optB88-vdW//r2SCAN+rVV10 run on pristine Ru(0001), reaction Ru(tmm)(CO)3 → Ru(tmm)(CO)2* + CO* (Ru(tmm)(CO)3 = tricarbonyl(trimethylenemethane)ruthenium) at a full inhibitor layer of benzaldehyde (bound by benzaldehyde → C7H5O* + ½ H2; 2.5 per nm²), less one molecule per cell,, 1.57 nm² cell (remark: not checked against measurements; the inhibitors move aside, over an unknown barrier) finished: reaction energy (from the separated reactants to the adsorbed products) = -2.02 eV
optB88-vdW//r2SCAN+rVV10 run on pristine Mo(110), reaction SiH3(NiPr2) → SiH2(NiPr2)* + H* (SiH3(NiPr2) = (diisopropylamino)silane) at a full inhibitor layer of butanethiol (bound by BuSH → C4H9S* + ½ H2; 5.9 per nm²), less one molecule per cell,, 1.54 nm² cell (remark: not checked against measurements; other bonds change too) finished: reaction energy (from the separated reactants to the adsorbed products) = -0.23 eV